DFT results

Task: estimate the WC result for La7Ni3 (No. 186) (+1% biaxial strain parallel to (10-10)).
Answer: density of states within about 0.4 eV of the Fermi energy 1.171 states/eV per atom

Task: estimate the DFT-r2SCAN result for HfMoN3Zr (No. 156).
Answer: density of states within about 0.4 eV of the Fermi energy 0.482 states/eV per atom

Q: What does LAK give for Cu (Fm-3m)?
A: The density of states within about 0.4 eV of the Fermi energy is 0.300 states/eV per atom.

Q: What does DFT-PBEsol give for AgLuV (No. 42) (in the LuVCd lattice)?
A: The density of states within about 0.4 eV of the Fermi energy is 0.982 states/eV per atom and the largest local magnetic moment (spin contribution) is 2.459 Bohr magnetons.